Calculated properties

aluminum interfacial diffusion at the coincidence-lattice interface of Rh(111) against Si3N4(0001) in its β phase, lattices matched 25:3 by surface cells, in-plane rotation 30°, Si3N4 lattice strained to fit by 2% and 2% | PBEsol (remark: the same calculation in r2SCAN missed its lab check; an idealized interface) | energy of the substitutional Al above the most stable state of Al there: 0.00 eV | energy of the pair of substitutional Al and a vacancy on Rh sites above the most stable state of Al there: 0.74 eV | energy of the Al interstitial or interstitialcy above the most stable state of Al there: 1.07 eV
boundary diffusion of Al along the Σ13 (431)[-111] symmetric tilt GB in body-centered cubic Mo | PBEsol (remark: the same calculation in r2SCAN missed its lab check) | energy of the substitutional Al above the most stable state of Al there: 0.00 eV | energy of the pair of substitutional Al and a vacancy on Mo sites above the most stable state of Al there: 1.63 eV | energy of the Al interstitial or interstitialcy above the most stable state of Al there: 1.66 eV